Simulation summary

At the DFT (r2SCAN) level, V₄Al₂₃ (P6₃/mmc, #194) shows a D(E_F) of 0.40 per eV per atom.